Simulation summary

Crystal & Space group & System & Method & Remark & Result \\
\hline
Ba5OS5Sr & Cm & - & HSE06 & - & hole mass (harmonic mean over directions) 0.654 m_e; energy of mixing from Ba5SrO6 and Ba5SrS6 in the C2/m structure 59.61 meV/atom \\
scandium gold tin sulfide ScAuSnS4 & Imma & - & HSE06 & - & hole mass (harmonic mean over directions) 0.427 m_e \\
β-NaFeO2-type zinc germanium nitride & - & - & r2SCAN & - & hole mass (harmonic mean over directions) 0.559 m_e \\
half-Heusler TiNiGe & F-43m & - & rVV10 & - & hole mass (harmonic mean over directions) 0.892 m_e \\
barium gallium oxide BaGa4O7 & P63/m & - & LDA & - & hole mass (harmonic mean over directions) 1.709 m_e \\
tungsten molybdenum sulfide W3MoS8 & Pm & sheet, 1 layer & r2SCAN+D3(BJ) & doubtful & hole mass (harmonic mean over directions) 0.429 m_e \\
Al4As4GaSb & C2 & - & r2SCAN & - & hole mass (harmonic mean over directions) 0.247 m_e \\
zirconium disulfide & R-3m & sheet, 4 layers & r2SCAN+D3(BJ) & - & hole mass (harmonic mean over directions) 1.380 m_e \\
cobalt iodide CoI3 & R-3 & - & r2SCAN & - & hole mass (harmonic mean over directions) 0.758 m_e \\
CdLi2Se2SiTe2 & C2 & - & PBEsol & - & hole mass (harmonic mean over directions) 1.183 m_e; shear modulus (Hill average) 12.75 GPa; Young's modulus (Hill average) 33.93 GPa; highest zone-centre vibration of the computed cell 418.6 cm⁻¹; energy of mixing from Li2CdSiSe4 and Li2CdSiTe4 in the I-42m structure 2.527 meV/atom; Poisson's ratio (Hill average) 0.331 \\
cesium lithium cadmium oxide CsLiCd3O4 & Cm & - & r2SCAN & - & hole mass (harmonic mean over directions) 0.956 m_e; shear modulus (Hill average) 27.64 GPa; Young's modulus (Hill average) 73.97 GPa; Poisson's ratio (Hill average) 0.338; longitudinal speed of sound in a polycrystal 4.254 km/s \\
silver mercury aluminum sulfide AgHg2AlS4 & Ama2 & - & HSE06 & - & hole mass (harmonic mean over directions) 0.377 m_e \\
scandium zirconium oxide Sc2Zr2O7 & C2/m & - & r2SCAN & doubtful & hole mass (harmonic mean over directions) 2.717 m_e \\
manganese(II) fluorosulfate & P-3 & sheet, 2 layers & r2SCAN+rVV10 & - & hole mass (harmonic mean over directions) 3.904 m_e; largest spin moment on one atom 4.438 μB \\
rubidium cadmium iridium chloride RbCdIrCl6 & P312 & - & LDA & doubtful & hole mass (harmonic mean over directions) 2.678 m_e \\
CsK3Li2Sb2 & Pm & - & r2SCAN & doubtful & hole mass (harmonic mean over directions) 2.128 m_e \\
Br2Pb3SeTe & P-1 & - & optPBE-vdW & doubtful & hole mass (harmonic mean over directions) 0.449 m_e \\
As3Ba2In2PSr & Cm & - & r2SCAN & - & hole mass (harmonic mean over directions) 0.567 m_e; energy of mixing from Ba2SrIn2As4 and Ba2SrIn2P4 in the C2/m structure 5.781 meV/atom \\
C7NH3Se & P1 & - & r2SCAN+D3(BJ) & doubtful & hole mass (harmonic mean over directions) 0.505 m_e \\
Hf5Zr3N8O4 & Imm2 & - & r2SCAN & doubtful & hole mass (harmonic mean over directions) 0.577 m_e \\
Ga2SSe & - & sheet & LDA & doubtful & hole mass (harmonic mean over directions) 2.979 m_e \\
LiAg3Cl4 & I-42m & - & r2SCAN & - & hole mass (harmonic mean over directions) 1.706 m_e \\
BaMgO2 & P4/nmm & - & PBEsol & doubtful & hole mass (harmonic mean over directions) 1.498 m_e \\
Pb5S3Te2 & R-3m & - & PBEsol & - & hole mass (harmonic mean over directions) 0.117 m_e; shear modulus (Hill average) 29.86 GPa; Young's modulus (Hill average) 75.43 GPa; elastic constant C11 91.34 GPa; elastic constant C12 27.96 GPa \\
TiS3 & Cmcm & sheet, 2 layers & r2SCAN+D3(BJ) & - & hole mass (harmonic mean over directions) 0.493 m_e \\
magnesium cadmium zinc selenide Mg2CdZn2Se5 & R3m & - & PBEsol & - & hole mass (harmonic mean over directions) 0.357 m_e \\
Li2BaSrBi2 intermetallic & P-3m1 & - & LDA & - & hole mass (harmonic mean over directions) 0.096 m_e \\
Bi4O10SiSn & Cm & - & AM05 & - & hole mass (harmonic mean over directions) 1.389 m_e \\
magnesium lead sulfide MgPbS2 & C2/m & - & r2SCAN & - & hole mass (harmonic mean over directions) 0.696 m_e \\
potassium iridium selenide KIrSe2 & R-3m & - & TASK & - & hole mass (harmonic mean over directions) 0.851 m_e \\
hafnium tin sulfide Hf3SnS8 & P2/m & sheet, 1 layer & rVV10 & - & hole mass (harmonic mean over directions) 0.378 m_e \\
MgSc2SnO6 & P-3m1 & - & PBEsol & doubtful & hole mass (harmonic mean over directions) 1.652 m_e \\